We ran r²SCAN+rVV10 on the reaction O-SiH3* + H2Se → O-SiH2(SeH)* + H2 (co-reactant's ligand exchange; following O-H* + SiH3(NiPr2) → O-SiH3* + HNiPr2; the grafted Si is bonded to one O of the surface) on α-cristobalite SiO₂(101) slab with 4.9 single Si–OH groups per square nanometer of surface (1.63 nm² surface cell) and found that its highest occupied orbital energy E_HOMO of the unreacted slab (vacuum level at zero) is -8.12 eV, its slab LUMO energy relative to vacuum before the reaction step is -1.52 eV and its outward dipole moment of the cell at the transition state relative to the unreacted surface is -0.16 e Å.